Simulation summary

Calculations on CaZrIrO6 (space group P-31c, No. 163) with r2SCAN with spin–orbit coupling yield an orbital moments (spins along [0.18 0 1], Ir) of -0.030 μB, an orbital moments (spins along [0.18 0 1], O) of 0.011 μB, an orbital moments (spins along [120], Ir) of -0.020 μB and an orbital moments (spins along [120], O) of 0.012 μB.
With r2SCAN with spin–orbit coupling, we obtain for Ca2LaNi3Pt6 (space group R-3m, No. 166) an orbital moments (spins along c, La) of -0.008 μB, an orbital moments (spins along c, Pt) of 0.019 μB and an orbital moments (spins along a, La) of 0.001 μB.